DFT results

ionization of [WO<sub>2</sub>(C<sub>2</sub>H<sub>4</sub>NO<sub>2</sub>)(OH)(H<sub>2</sub>O)] in water to its conjugate base [WO<sub>2</sub>(C<sub>2</sub>H<sub>4</sub>NO<sub>2</sub>)(OH)<sub>2</sub>]⁻ and H⁺, ligand, in any protonation state: glycinate; PBE0-D3(BJ)/SMD//B3LYP-D4 with no outer waters and a literature proton hydration energy (remark: the same calculation in ωB97M-V/SMD missed its lab check; the method's mean absolute error on like measurements is 4.1 log units); −log₁₀ K<sub>a</sub> (T = 25 °C) 3.0
the aqueous equilibrium [Ge(C2H3O2)(OH)3(H2O)] ⇌ [Ge(C2H3O2)(OH)4]⁻ + H⁺, ligand, in any protonation state: acetate; r2SCAN-D4/SMD//B3LYP-D4 with no outer waters and a literature proton hydration energy (remark: the same calculation in ωB97M-V/SMD missed its lab check; the method's mean absolute error on like measurements is 4.0 log units); −log₁₀ K<sub>a</sub> (T = 25 °C) 1.1
the aqueous equilibrium [Ge(C4H4O6)(OH)2(H2O)] + H2O ⇌ [Ge(C4H4O6)(OH)3(H2O)]⁻ + H⁺, ligand, in any protonation state: L-tartrate; r2SCAN-D4/SMD//B3LYP-D4 with no outer waters and a literature proton hydration energy (remark: the same calculation in ωB97M-V/SMD missed its lab check; the method's mean absolute error on like measurements is 4.0 log units); −log₁₀ K<sub>a</sub> (T = 25 °C) 1.2
acid ionization of [Co(H<sub>2</sub>O)<sub>6</sub>]³⁺ in water to H⁺ and the conjugate base [Co(OH)(H<sub>2</sub>O)<sub>5</sub>]²⁺; LC-ωPBE-D3(BJ)/SMD//B3LYP-D4 with no outer waters and a literature proton hydration energy (remark: the same calculation in ωB97M-V/SMD missed its lab check; the method's mean absolute error on like measurements is 4.1 log units); −log₁₀ K<sub>a</sub> (T = 25 °C) -5.1
aqueous-phase deprotonation reaction [Fe(H<sub>3</sub>SiO<sub>4</sub>)(H<sub>2</sub>O)<sub>5</sub>]²⁺ → [Fe(H<sub>3</sub>SiO<sub>4</sub>)(OH)(H<sub>2</sub>O)<sub>4</sub>]⁺ + H⁺, ligand, in any protonation state: silicate; r2SCAN-D4/SMD//B3LYP-D4 with no outer waters and a literature proton hydration energy (remark: the same calculation in ωB97M-V/SMD missed its lab check; the method's mean absolute error on like measurements is 4.0 log units); −log₁₀ K<sub>a</sub> (T = 25 °C) -1.4
ionization of [Te(OH)<sub>6</sub>] in water to its conjugate base [TeO(OH)<sub>5</sub>]⁻ and H⁺; ωB97M-V/SMD//B3LYP-D4 with 12 explicit outer waters plus a DLPNO-CCSD(T) correction found without them (remark: the same calculation in ωB97M-V/SMD missed its lab check; the method's mean absolute error on like measurements is 1.9 log units); −log₁₀ K<sub>a</sub> (T = 25 °C) 6.1
the aqueous equilibrium [Ru(C6H5N3)(H2O)5]²⁺ ⇌ [Ru(C6H4N3)(H2O)5]⁺ + H⁺, ligand, in any protonation state: benzotriazole; r2SCAN-D4/SMD//B3LYP-D4 with 12 explicit outer waters (remark: the same calculation in ωB97M-V/SMD missed its lab check; the method's mean absolute error on like measurements is 2.6 log units); −log₁₀ K<sub>a</sub> (T = 25 °C) 1.6
the aqueous equilibrium [Zn(C2H7NO)(H2O)4]²⁺ ⇌ [Zn(C2H7NO)(OH)(H2O)]⁺ + 2 H2O + H⁺, ligand, in any protonation state: ethanolamine; PBE0-D3(BJ)/SMD//B3LYP-D4 with no outer waters and a literature proton hydration energy (remark: the same calculation in ωB97M-V/SMD missed its lab check; the method's mean absolute error on like measurements is 4.1 log units); −log₁₀ K<sub>a</sub> (T = 25 °C) 8.9
aqueous equilibrium HI ⇌ I⁻ + H⁺; LC-ωPBE-D3(BJ)/SMD//B3LYP-D4 with no outer waters and a literature proton hydration energy (remark: the same calculation in ωB97M-V/SMD missed its lab check; the method's mean absolute error on like measurements is 3.8 log units); −log₁₀ K<sub>a</sub> (T = 25 °C) -6.3
aqueous deprotonation step [WO<sub>2</sub>Cl(OH)<sub>2</sub>(H<sub>2</sub>O)]⁻ → [WO<sub>2</sub>Cl(OH)<sub>3</sub>]²⁻ + H⁺; ωB97M-V/C-PCM//B3LYP-D4 with no outer waters and a literature proton hydration energy (remark: the same calculation in ωB97M-V/SMD missed its lab check); −log₁₀ K<sub>a</sub> (T = 25 °C) 10.4
formation of [Fe(NH<sub>3</sub>)(OH)(H<sub>2</sub>O)<sub>3</sub>]⁺(aq) from [Fe(NH<sub>3</sub>)(H<sub>2</sub>O)<sub>5</sub>]²⁺(aq) with release of H⁺ and H<sub>2</sub>O into solution; LC-ωPBE-D3(BJ)/SMD//B3LYP-D4 with no outer waters and a literature proton hydration energy (remark: the same calculation in ωB97M-V/SMD missed its lab check; the method's mean absolute error on like measurements is 4.1 log units); −log₁₀ K<sub>a</sub> (T = 25 °C) 9.1
the aqueous equilibrium HCN ⇌ CN⁻ + H⁺, ligand, in any protonation state: cyanide; r2SCAN-D4/SMD//B3LYP-D4 with no outer waters and a literature proton hydration energy (remark: the same calculation in ωB97M-V/SMD missed its lab check; the method's mean absolute error on like measurements is 3.4 log units); −log₁₀ K<sub>a</sub> (T = 25 °C) 12.9
acid ionization of [Ir(H<sub>2</sub>O)<sub>6</sub>]³⁺ in water to H⁺ and the conjugate base [Ir(OH)(H<sub>2</sub>O)<sub>5</sub>]²⁺; ωB97M-V/SMD//B3LYP-D4 with 12 explicit outer waters plus a DLPNO-CCSD(T) correction found without them (remark: the same calculation in ωB97M-V/SMD missed its lab check; the method's mean absolute error on like measurements is 1.9 log units); −log₁₀ K<sub>a</sub> (T = 25 °C) 1.9
aqueous-phase deprotonation reaction [CrCl(H<sub>2</sub>O)<sub>5</sub>]²⁺ → [CrCl(OH)(H<sub>2</sub>O)<sub>4</sub>]⁺ + H⁺; LC-ωPBE-D3(BJ)/SMD//B3LYP-D4 with no outer waters and a literature proton hydration energy (remark: the same calculation in ωB97M-V/SMD missed its lab check; the method's mean absolute error on like measurements is 4.1 log units); −log₁₀ K<sub>a</sub> (T = 25 °C) -0.3
the aqueous equilibrium HSO4⁻ ⇌ SO4²⁻ + H⁺, ligand, in any protonation state: sulfate; r2SCAN-D4/SMD//B3LYP-D4 with no outer waters and a literature proton hydration energy (remark: the same calculation in ωB97M-V/SMD missed its lab check; the method's mean absolute error on like measurements is 3.4 log units); −log₁₀ K<sub>a</sub> (T = 25 °C) 8.5
ionization of [Ta(O<sub>2</sub>)(OH)<sub>3</sub>(H<sub>2</sub>O)<sub>2</sub>] in water to its conjugate base [Ta(O<sub>2</sub>)(OH)<sub>4</sub>(H<sub>2</sub>O)]⁻ and H⁺, ligand, in any protonation state: peroxide; ωB97M-V/C-PCM//B3LYP-D4 with no outer waters and a literature proton hydration energy (remark: the same calculation in ωB97M-V/SMD missed its lab check); −log₁₀ K<sub>a</sub> (T = 25 °C) 4.5
ionization of [Ti(C<sub>2</sub>H<sub>4</sub>NO<sub>2</sub>)(OH)<sub>3</sub>(H<sub>2</sub>O)] in water to its conjugate base [TiO(C<sub>2</sub>H<sub>4</sub>NO<sub>2</sub>)(OH)<sub>2</sub>(H<sub>2</sub>O)]⁻ and H⁺, ligand, in any protonation state: glycinate; LC-ωPBE-D3(BJ)/SMD//B3LYP-D4 with no outer waters and a literature proton hydration energy (remark: the same calculation in ωB97M-V/SMD missed its lab check; the method's mean absolute error on like measurements is 4.1 log units); −log₁₀ K<sub>a</sub> (T = 25 °C) 9.2
formation of [In(C<sub>3</sub>H<sub>2</sub>O<sub>4</sub>)(H<sub>2</sub>O)<sub>4</sub>]⁺(aq) from [In(C<sub>3</sub>H<sub>3</sub>O<sub>4</sub>)(H<sub>2</sub>O)<sub>5</sub>]²⁺(aq) with release of H⁺ and H<sub>2</sub>O into solution, ligand, in any protonation state: malonate; ωB97M-V/C-PCM//B3LYP-D4 with no outer waters and a literature proton hydration energy (remark: the same calculation in ωB97M-V/SMD missed its lab check); −log₁₀ K<sub>a</sub> (T = 25 °C) -2.9
acid dissociation C<sub>8</sub>H<sub>5</sub>O<sub>4</sub>⁻ ⇌ C<sub>8</sub>H<sub>4</sub>O<sub>4</sub>²⁻ + H⁺ in aqueous solution, ligand, in any protonation state: phthalate; r2SCAN-D4/SMD//B3LYP-D4 with no outer waters and a literature proton hydration energy (remark: the same calculation in ωB97M-V/SMD missed its lab check; the method's mean absolute error on like measurements is 3.4 log units); −log₁₀ K<sub>a</sub> (T = 25 °C) 7.1
ionization of [Ni(C<sub>6</sub>H<sub>6</sub>O<sub>7</sub>)(H<sub>2</sub>O)<sub>3</sub>] in water to its conjugate base [Ni(C<sub>6</sub>H<sub>5</sub>O<sub>7</sub>)(H<sub>2</sub>O)<sub>3</sub>]⁻ and H⁺, ligand, in any protonation state: citrate; ωB97M-V/SMD//B3LYP-D4 with 12 explicit outer waters (remark: this method missed its lab check; the method's mean absolute error on like measurements is 1.6 log units); −log₁₀ K<sub>a</sub> (T = 25 °C) 3.2; standard reaction free energy ΔG° at 25 °C 18.2 kJ/mol
aqueous equilibrium [CeF5]²⁻ + H2O ⇌ [CeF5(OH)]³⁻ + H⁺; r2SCAN-D4/SMD//B3LYP-D4 with no outer waters and a literature proton hydration energy (remark: the same calculation in ωB97M-V/SMD missed its lab check; the method's mean absolute error on like measurements is 4.0 log units; Ce's f orbital was held fixed, which can move it by several kJ/mol); −log₁₀ K<sub>a</sub> (T = 25 °C) 19.2
formation of [Zn(C<sub>3</sub>H<sub>4</sub>N<sub>2</sub>)(OH)(H<sub>2</sub>O)<sub>3</sub>]⁺(aq) from [Zn(C<sub>3</sub>H<sub>4</sub>N<sub>2</sub>)(H<sub>2</sub>O)<sub>5</sub>]²⁺(aq) with release of H⁺ and H<sub>2</sub>O into solution, ligand, in any protonation state: imidazole; r2SCAN-D4/SMD//B3LYP-D4 with 12 explicit outer waters (remark: the same calculation in ωB97M-V/SMD missed its lab check; the method's mean absolute error on like measurements is 2.6 log units); −log₁₀ K<sub>a</sub> (T = 25 °C) 5.0
ionization of [WF<sub>5</sub>(OH)] in water to its conjugate base [WOF<sub>5</sub>]⁻ and H⁺; LC-ωPBE-D3(BJ)/SMD//B3LYP-D4 with no outer waters and a literature proton hydration energy (remark: the same calculation in ωB97M-V/SMD missed its lab check; the method's mean absolute error on like measurements is 4.1 log units); −log₁₀ K<sub>a</sub> (T = 25 °C) -15.8
ionization equilibrium [Ba(OH)(H<sub>2</sub>O)<sub>7</sub>]⁺ ⇌ H⁺ + [Ba(OH)<sub>2</sub>(H<sub>2</sub>O)<sub>5</sub>] + H<sub>2</sub>O in aqueous media; ωB97M-V/SMD//B3LYP-D4 with no outer waters and a literature proton hydration energy (remark: this method missed its lab check; the method's mean absolute error on like measurements is 4.1 log units); −log₁₀ K<sub>a</sub> (T = 25 °C) 16.3; standard reaction free energy ΔG° at 25 °C 92.9 kJ/mol
formation of [Ce(C<sub>2</sub>O<sub>4</sub>)(H<sub>2</sub>O)<sub>6</sub>]⁺(aq) from [Ce(C<sub>2</sub>HO<sub>4</sub>)(H<sub>2</sub>O)<sub>7</sub>]²⁺(aq) with release of H⁺ and H<sub>2</sub>O into solution, ligand, in any protonation state: oxalate; PBE0-D3(BJ)/SMD//B3LYP-D4 with no outer waters and a literature proton hydration energy (remark: the same calculation in ωB97M-V/SMD missed its lab check; the method's mean absolute error on like measurements is 4.1 log units); −log₁₀ K<sub>a</sub> (T = 25 °C) -1.0
the aqueous equilibrium [CoF2(H2O)4]⁺ ⇌ [CoF2(OH)(H2O)3] + H⁺; ωB97M-V/SMD//B3LYP-D4 with 12 explicit outer waters plus a DLPNO-CCSD(T) correction found without them (remark: the same calculation in ωB97M-V/SMD missed its lab check; the method's mean absolute error on like measurements is 1.9 log units); −log₁₀ K<sub>a</sub> (T = 25 °C) 2.0
acid ionization of [Cr(NH<sub>3</sub>)<sub>3</sub>(H<sub>2</sub>O)<sub>3</sub>]³⁺ in water to H⁺ and the conjugate base [Cr(NH<sub>3</sub>)<sub>3</sub>(OH)(H<sub>2</sub>O)<sub>2</sub>]²⁺; r2SCAN-D4/SMD//B3LYP-D4 with 12 explicit outer waters (remark: the same calculation in ωB97M-V/SMD missed its lab check; the method's mean absolute error on like measurements is 2.6 log units); −log₁₀ K<sub>a</sub> (T = 25 °C) 0.1
aqueous deprotonation step [AsO<sub>2</sub>(HO<sub>2</sub>)(OH)]⁻ → [AsO<sub>3</sub>(HO<sub>2</sub>)]²⁻ + H⁺, ligand, in any protonation state: peroxide; LC-ωPBE-D3(BJ)/SMD//B3LYP-D4 with no outer waters and a literature proton hydration energy (remark: the same calculation in ωB97M-V/SMD missed its lab check; the method's mean absolute error on like measurements is 4.1 log units); −log₁₀ K<sub>a</sub> (T = 25 °C) 13.8
ionization of [Ta(C<sub>6</sub>H<sub>4</sub>O<sub>2</sub>)(OH)<sub>3</sub>(H<sub>2</sub>O)] in water to its conjugate base [TaO(C<sub>6</sub>H<sub>4</sub>O<sub>2</sub>)(OH)<sub>2</sub>(H<sub>2</sub>O)]⁻ and H⁺, ligand, in any protonation state: catecholate; ωB97M-V/SMD//B3LYP-D4 with 12 explicit outer waters plus a DLPNO-CCSD(T) correction found without them (remark: the same calculation in ωB97M-V/SMD missed its lab check; the method's mean absolute error on like measurements is 1.9 log units); −log₁₀ K<sub>a</sub> (T = 25 °C) 1.6
reaction [MoOF(OH)<sub>3</sub>]⁻ + H<sub>2</sub>O ⇌ [MoOF(OH)<sub>4</sub>]²⁻ + H⁺ in aqueous solution; LC-ωPBE-D3(BJ)/SMD//B3LYP-D4 with no outer waters and a literature proton hydration energy (remark: the same calculation in ωB97M-V/SMD missed its lab check; the method's mean absolute error on like measurements is 4.1 log units); −log₁₀ K<sub>a</sub> (T = 25 °C) 20.6
[Ge(OH)<sub>4</sub>](aq) + H<sub>2</sub>O ⇌ [Ge(OH)<sub>5</sub>]⁻(aq) + H⁺(aq); PBE0-D3(BJ)/SMD//B3LYP-D4 with no outer waters and a literature proton hydration energy (remark: the same calculation in ωB97M-V/SMD missed its lab check; the method's mean absolute error on like measurements is 4.1 log units); −log₁₀ K<sub>a</sub> (T = 25 °C) 13.5
the aqueous equilibrium [Cu(C3H4N2)(H2O)4]²⁺ ⇌ [Cu(C3H4N2)(OH)(H2O)3]⁺ + H⁺, ligand, in any protonation state: imidazole; LC-ωPBE-D3(BJ)/SMD//B3LYP-D4 with no outer waters and a literature proton hydration energy (remark: the same calculation in ωB97M-V/SMD missed its lab check; the method's mean absolute error on like measurements is 4.1 log units); −log₁₀ K<sub>a</sub> (T = 25 °C) 6.8